Within DD-PBE0, a-InGaZnO (In:Ga:Zn = 4:1:1) with one O atom replaced by N (threefold O site in the pristine host, with Ga at 1.82 Å and In at 2.11 and 2.17 Å) (remark: a learned potential made the glass; not checked against measurements, and a related check on crystals missed; one site in one model) is found to have a (1+/1-) thermodynamic transition level below the conduction band edge of 0.91 eV and a (1+/1-) thermodynamic transition level above the valence band edge of 2.07 eV.
Within DD-PBE0, interstitial O2 in a-InGaZnO4 (cooling rate 270 K/ps) (site bordering a void, geometry at charge 0: spin-triplet O2, both O atoms without metal bonds) (remark: a learned potential made the glass; not checked against measurements, and a related check on crystals missed; one site in one model; includes a lasting rearrangement of the glass) is found to have a (0/2-) thermodynamic transition level below the conduction band edge of 1.23 eV, a (0/1-) thermodynamic transition level below the conduction band edge of 1.14 eV and a (1-/2-) thermodynamic transition level below the conduction band edge of 1.31 eV.
the N dopant at the O site of amorphous In-Ga-O with cation ratio In:Ga = 3:1 (on O site, pre-defect bond distances 1.93 Å to Ga and 2.14/2.16/2.27 Å to In) was studied in HISS (remark: a learned potential made the glass; not checked against measurements, and a related check on crystals missed; one site in one model), where its (1+/1-) thermodynamic transition level below the conduction band edge equals 1.01 eV and its (1+/1-) thermodynamic transition level above the valence band edge equals 2.21 eV.
the N dopant at the O site of amorphous In-Zn-O with cation ratio In:Zn = 1:1 (at an O site with original In–O bond lengths of 2.08, 2.12 and 2.15 Å) was studied in DD-PBE0 (remark: a learned potential made the glass; not checked against measurements, and a related check on crystals missed; a single hole may be bound too weakly; one site in one model; may include the glass's own relaxation; includes a lasting rearrangement of the glass), where its (1+/0) thermodynamic transition level below the conduction band edge equals 1.72 eV and its (1+/0) thermodynamic transition level above the valence band edge equals 0.89 eV.